DFT results

Formula; Space group; Theory; Energy separation ΔE to the next valence band [eV]
Tm2BaTe4; Pnma; r2SCAN+rVV10; 0.07
Ca2GeTe4; Pnma; r2SCAN+rVV10; 0.00
MgTl6I2Br6; Fm-3m; r2SCAN+rVV10; 0.00
ScRhZn4; F-43m; DFT (r2SCAN); 1.60
C15H19AgBrN3O; P-1; r2SCAN+rVV10; 0.59
C10H12N4O5S; P1; r2SCAN+rVV10; 0.75
strontium yttrium tantalate; C2/m; DFT (r2SCAN); 0.04
Cd2RuH6; Fm-3m; DFT (r2SCAN); 0.00
Sr2Cs3Br4Cl3; Imm2; r2SCAN+rVV10; 0.00
Li7OF5; Cmcm; DFT (r2SCAN); 0.00
K2RhO2F; P-3m1; DFT (r2SCAN); 0.87
MoTeSe; P-3m1; r2SCAN+rVV10; 0.70